First-principles data

Q: What does DFT (PBEsol) give for an oxygen vacancy in a TiN(001)/m-ZrO2(010)/TiN(001) electrode stack (2.0 Å from the electrode's outer plane at interface 1, at a site bonded to 1 Ti + 2 Zr, 9.2×10¹³ per cm²) (remark: one site in one model; not checked against measurements)?
A: The scavenging energy to move this site's O into the electrode (negative if favourable) (on an inner site of the electrode's N in its middle plane, which is pushed towards the interface or into it) is 7.19 eV.